| Formula | Symmetry | Case | Functional | Remark | Result |
|---|---|---|---|---|---|
| hexagonal intermetallic Y6Cu2Ag | No. 189 | (21-30)-oriented surface | r2SCAN+rVV10 | - | surface energy 1.32 J/m2 |
| orthorhombic intermetallic Ba3ZnAl4 | No. 59 | (110)-oriented surface | r²SCAN | - | surface energy 0.54 J/m2 |
| hexagonal intermetallic Ba3Al5 | No. 194 | - | r²SCAN | - | shear modulus 19 GPa; Young's modulus 48 GPa |
| orthorhombic intermetallic Ba2Cd3Bi4 | No. 64 | - | r2SCAN+rVV10 | - | mean energy of a set of vacancies 0.92 eV |
| Ta2MnFe3 | P63/mmc | (11-20) surface | r²SCAN | - | work function 4.17 eV |
| U2Pt2In | P4/mbm | - | r²SCAN | the magnetic order is undecided | largest atomic moment 2.17 μB; magnetisation 0.00 T; size of the spin polarisation at Fermi level 0.00 %; lead of parallel spins over the best other order -12 meV per magnetic atom |
| tetragonal chromium silicide Cr5Si3 | No. 140 | - | r²SCAN | - | shear modulus 124 GPa; Young's modulus 287 GPa |
| Ca4Al6O13 | I-43m | (110) surface | r²SCAN | a learned potential puts a cut that couldn't be used 0.45 J/m² lower | semilocal ionisation energy 6.91 eV; semilocal electron affinity 2.39 eV |
| Li16Mn7HfTe8O48 | R3 | - | r2SCAN+U | - | largest atomic moment 2.64 μB; magnetisation 0.32 T; lead of parallel spins over the best other order 2 meV per magnetic atom |
| monoclinic Ba3SbP | No. 14 | S-for-P substitution (SP) | the study of a defect in HSE06 (with r2SCAN+rVV10's lattice and size correction) | - | defect's deepest level by HSE06, from the nearer band edge 0.14 eV; S's donor level below the conduction-band bottom, by HSE06 0.14 eV |
| rhombohedral Ti4C3N | No. 166 | (01-18)-oriented surface | RPBE | - | adsorption energy of N by RPBE 0.12 eV |
| monoclinic Li2NiMn(PO4)2 | No. 11 | - | r2SCAN+U | - | formation energy -2.39 eV/atom |
| monoclinic lithium vanadium oxide Li6V2O7 | No. 15 | - | r2SCAN+rVV10 | - | net magnetic moment 0.13 μB/atom |
| Na2TaNiSe4 | C2/c | - | HSE06 | - | computed band gap 2.45 eV |
| cubic intermetallic NbSn | No. 198 | - | r²SCAN | - | net magnetic moment 0.00 μB/atom |
| hexagonal titanium silicide Ti3Si | No. 194 | isolated Ir impurity | r²SCAN | - | heat of solution of Ir -1.76 eV; heat of solution of Ir at saturation 0.69 eV; change of volume by one atom of Ir 1.8 Å³ |